* In4Ga2P3Sb3 in C2, monoclinic, neutral P-on-In antisite defect (P_{In}) (site 2 of 2), calculated in a cell of 24 atoms: BLYP calculated gap between filled and empty levels 0.000 eV
* Ta3MoSi2C6 in P3m1, neutral Ta vacancy (site 1 of 3), 48-atom cell: MGGAC density of states within about 0.4 eV of the Fermi level 0.379 states/eV per atom
* Ni5Pd3Cu4Sn4 in Pmmm: DFT-HSE06 calculated band gap 0.00 eV
* Y2Pt3ZnGa4 in C222, Au substituting for Pt (4-fold site), 1 in 9: BLYP density of states within about 0.4 eV of the Fermi level 0.501 states/eV per atom
* ordered TaW4.5Mo0.5 in I4/mmm, tetragonal: DFT-HSE06 density of states within about 0.4 eV of the Fermi level 0.298 states/eV per atom
* yttrium orthoaluminate (YAlO3) in R-3c, rhombohedral, Sc substitutional on Y (Sc_{Y}), 1/8 substitution: B1WC calculated widest gap near the Fermi level 6.093 eV, calculated gap between filled and empty levels 6.093 eV
* InGa3Al2As6 in Pm, monoclinic: DFT-r2SCAN calculated widest gap near the Fermi level 0.952 eV, calculated gap between filled and empty levels 0.952 eV
* WIr2Al in P4/mmm, (110) surface, 8.0 Å film: DFT-HSE06 calculated band gap 0.00 eV